Simulation summary

Task: estimate the r2SCAN result for Fe5Ni4 in I4/mmm.
Answer: maximum atomic magnetic moment μ_max 2.94 μ_B, μ0M 1.94 T, magnitude of the spin polarization at the Fermi level 67 % and energetic preference for ferromagnetism over the lowest-lying alternative ordering 105 meV per magnetic atom

Q: What does r2SCAN+U give for BiMnGaO5 (bismuth manganese gallium oxide) in Pbam (remark: without scattering by spins)?
A: The lattice thermal conductivity along the a axis at 300 K from the Boltzmann transport equation with r2SCAN+U is 4.05 W m-1 K-1, the lattice thermal conductivity along the b axis at 300 K (BTE, r2SCAN+U) is 3.86 W m-1 K-1, the r²SCAN+U Boltzmann transport lattice thermal conductivity κ_lat along [001] at 300 K is 4.56 W m-1 K-1, the r2SCAN+U Boltzmann-transport lattice thermal conductivity κl along the highest-κ direction at 300 K is 4.56 W m-1 K-1 and the average lattice thermal conductivity of the isotopically pure crystal at 300 K (BTE, r2SCAN+U) is 4.19 W m-1 K-1.